Ti2TaAl3 in Cmmm; r²SCAN; crystal density: 6.127 g/cc; average nearest-neighbour interatomic distance: 2.809 Å; a-axis length: 3.989 Å; lattice parameter b: 11.93 Å; c: 4.074 Å; average distance from the Ta site to its 12 nearest neighbors: 2.838 Å
ZrTa3Ge4Te4 in I4mm; r2SCAN+D3(BJ); crystal density: 8.977 g/cc; average nearest-neighbour interatomic distance: 2.729 Å; a-axis length: 5.140 Å; c: 20.09 Å; average bond length from Ge to its 8 closest atoms: 2.644 Å
AgO2 in Immm; r²SCAN; crystal density: 6.008 g/cc; average nearest-neighbour interatomic distance: 1.724 Å; a-axis length: 3.953 Å; lattice parameter b: 6.079 Å; c: 6.434 Å; average distance from the Ag site to its 8 nearest neighbors: 2.448 Å
MgZr2Au in P4mm; r²SCAN; crystal density: 7.937 g/cc; average nearest-neighbour interatomic distance: 2.934 Å; a-axis length: 3.227 Å; c: 8.109 Å; average distance from the Au site to its 8 nearest neighbors: 2.892 Å
Ti3Cu in P4/mmm; r²SCAN; crystal density: 5.465 g/cc; average nearest-neighbour interatomic distance: 2.737 Å; a-axis length: 2.891 Å; c: 7.530 Å; average distance from the Ti site to its 12 nearest neighbors: 2.837 Å; vs experiment: a = 4.16, c = 3.59 Å (CuTi3 type)
In3BN4 in P-43m; r²SCAN; crystal density: 6.811 g/cc; average nearest-neighbour interatomic distance: 1.838 Å; a-axis length: 4.646 Å; average bond length from B to its 4 closest atoms: 1.643 Å; average bond length from In to its 4 closest atoms: 2.163 Å
NiIn2 in Fm-3m, -1% biaxial strain in the (001) plane; r²SCAN; crystal density: 8.271 g/cc; average nearest-neighbour interatomic distance: 2.659 Å; minimum first-shell coordination distance d_min of Ni: 2.659 Å; distance from Ni to its farthest first-shell neighbor: 2.659 Å; lattice strain perpendicular to the (001) planes: 0.828 %
LaInF6 in R-3; GGA-PBEsol (remark: doubtful); crystal density: 3.625 g/cc; a-axis length: 6.193 Å; c: 15.21 Å
Ga3BAs4 in R3m; r²SCAN; crystal density: 5.264 g/cc; average nearest-neighbour interatomic distance: 2.307 Å; a-axis length: 3.863 Å; c: 38.06 Å; average first-shell bond length around the As site: 2.365 Å
HgAl2Se4 in P-42m; HSE; crystal density: 5.189 g/cc; average nearest-neighbour interatomic distance: 2.450 Å; a-axis length: 5.495 Å; c: 6.045 Å; average distance from the Al site to its 4 nearest neighbors: 2.416 Å; vs experiment: HgAl2Se4 (spinel, Fd-3m): density 6.06 g/cm³ (metastable high-pressure phase, X-ray density)
MgCuPtZn3 in Amm2; r²SCAN; crystal density: 8.615 g/cc; average nearest-neighbour interatomic distance: 2.577 Å; average bond length from Pt to its 6 closest atoms: 2.575 Å; average bond length from Cu to its 6 closest atoms: 2.555 Å
ZrRhSi in Pnma; r²SCAN; crystal density: 7.684 g/cc; average nearest-neighbour interatomic distance: 2.559 Å; a-axis length: 6.575 Å; lattice parameter b: 3.930 Å; c: 7.433 Å; average distance from the Rh site to its 4 nearest neighbors: 2.463 Å